Calculated properties

tetragonal Sr2LaRh4Sb3 (P-4m2) / r²SCAN / V/N 23 Å3/atom